1. Cr2FeCo3Ga2C2 (Fmmm): DFT-PBEsol mixing energy relative to CrCo2GaC and CrFe2GaC in the P4/mmm structure 1.506 meV/atom, isotropic Poisson ratio (VRH) 0.279, longitudinal sound velocity vl (polycrystalline) 6.737 km s⁻¹, transverse acoustic velocity vT in polycrystalline form 3.732 km s⁻¹, θD from the mean sound velocity 563.8 K